Within r²SCAN-D4//ωB97X-D3(BJ), the gas-phase adduct of CuCl with SiH2Cl2 preceding oxidative addition to form CuH(SiHCl2)Cl (singlet state) (remark: not checked against measurements) is found to have an enthalpy at 298 K with respect to the infinitely separated reactants of -107.9 kJ/mol.

the appearance of F⁺ from gaseous PF4 under electron impact (co-products: PF3 + 2 e⁻) was studied in ωB97M-V//ωB97X-D3(BJ) (remark: not checked against measurements), where its thermochemical threshold at 0 K equals 19.73 eV.

the first transition state in the aqueous cleavage of the Si-N bond of Si(NHSiH3)2F-NHSiH3 (a cluster model of silicon nitride) by water (helped by H2PO4⁻) (3 further explicit waters, etchant at 1 mol/L, associative path; at this point: Si-O forms) was studied in B3LYP-D4/C-PCM, where its Si–N_LG distance (LG: leaving group) equals 1.703 Å, its modulus of the imaginary frequency ω_i equals 33 1/cm, its length of the partially formed Si-O bond equals 2.875 Å and its entering group–reaction centre–leaving group angle equals 76 degrees.

Within PBE0-D3(BJ)//ωB97X-D3(BJ), the gas-phase dissociative ionization e⁻ + InMe2(NSi2H6) → InMe(NSi2H6) + CH3⁺ + 2 e⁻ (remark: not checked against measurements) is found to have a thermochemical threshold at 0 K of 12.60 eV.